The recoil ejection of SiCl from the surface of Cl-covered α-cristobalite SiO2(101) (4.9 Cl atoms/nm²) (single trajectory, recoil energy 39.05 eV, whole SiCl group kicked along the outward surface normal, 3 Si–O bonds to the surface, group's Si atom 1.88 Å below the topmost atom, 1.63 nm² cell, 0 K) was studied in r²SCAN molecular dynamics, where its rise in potential energy 4.97 fs into the simulation equals 2.92 eV, its rise in potential energy 10.02 fs into the simulation equals 7.72 eV, its rise in potential energy 15.19 fs into the simulation equals 11.36 eV, its rise in potential energy 21.38 fs into the simulation equals 13.66 eV, its rise in potential energy 27.75 fs into the simulation equals 15.35 eV and its rise in potential energy 33.41 fs into the simulation equals 16.76 eV. A surface O atom (bonded to 3 Al; 2.5 Å below the adsorbate-free surface's top heavy atom; one of 2 alike) beside reacted HfCl4 (split into Cl3Hf (on F) and Cl (on Al)) on fluorinated α-Al2O3(1-102) bearing 8.2 terminal F and 8.2 bridging F per nm² (θ = 0.82 nm⁻²) was studied in r²SCAN on r²SCAN+rVV10 geometries (remark: the surface is metastable, as it has a lower form; other products may be lower), where its Bader charge on O in the ground state equals -1.63 e and its Bader charge of O with the core hole (hole charge included) equals -0.91 e.